{"formula": "monoclinic VMoSb4", "sg": "No. 8", "case": "Nb(Mo), substituted fraction x = 1/6", "xc": "GGA-PBEsol", "substitution energy E_sub [eV]": -0.83}
{"formula": "tetragonal TiCoPdGa", "sg": "No. 119", "case": "Pb(Ga), substituted fraction x = 1/8", "xc": "BEEF-vdW", "remark": "doubtful: it includes the strain energy of another functional's geometry", "substitution energy E_sub [eV]": 2.03}